Simulation summary

r²SCAN+rVV10 gives Ga-doped, O-deficient tetragonal Hf0.5Zr0.5O2 (P42/nmc) with Ga on 6.25% of cation sites and compensating vacancies on 1.56% of O sites (in-plane lattice fixed to the polar phase's (111) plane at -2% biaxial strain, most stable orientation of this phase, one Hf15Zr15Ga2O63 special quasirandom structure) (remark: the tetragonal cell is distorted, and is tetragonal only on average) a mean q_B(Ga) of 2.01 e, a mean q_B(Hf) of 2.73 e, a mean q_B(Zr) of 2.69 e and a mean q_B(O) of -1.35 e.

r²SCAN+rVV10 gives boron-doped GaN, hexagonal BN-like polymorph with planarity enforced, 16.7% cation-site doping (+3% biaxial strain relative to the wurtzite phase's (0001) plane, one Ga40B8N48 SQS cell) a mean q_B(Ga) of 1.68 e, a mean q_B(B) of 2.25 e and a mean q_B(N) of -1.78 e.

r²SCAN+rVV10 predicts that wurtzite GaN with Fe on 8.33% of the cation sites (stress-free, one quasi-random Ga44Fe4N48 cell) has a mean q_B(Ga) of 1.67 e, a mean q_B(Fe) of 1.54 e and a mean q_B(N) of -1.66 e.

r²SCAN+rVV10 predicts that Zn/Hf co-substituted GaN in the layered hexagonal phase, kept flat, with cation-site fractions of 25% and 25%, respectively (no applied stress, one SQS realization with cell contents Ga24Zn12Hf12N48) has a mean q_B(Ga) of 1.68 e, a mean q_B(Zn) of 1.13 e, a mean q_B(Hf) of 2.36 e and a mean q_B(N) of -1.71 e.

r²SCAN+rVV10 gives wurtzite GaN:Ge with 6.25% cation-site substitution and 2.08% of cation sites vacant for charge compensation (no applied stress, one SQS realization with cell contents Ga44Ge3N48) a mean q_B(Ga) of 1.67 e, a mean q_B(Ge) of 2.08 e and a mean q_B(N) of -1.66 e.

r²SCAN+rVV10 gives P21/c ZrO2 co-doped with 12.5% Ga on the cation sublattice and 6.25% F on the anion sublattice (no applied stress, one SQS realization with cell contents Zr28Ga4O60F4) a mean q_B(Ga) of 2.02 e, a mean q_B(Zr) of 2.69 e, a mean q_B(O) of -1.33 e and a mean q_B(F) of -0.79 e.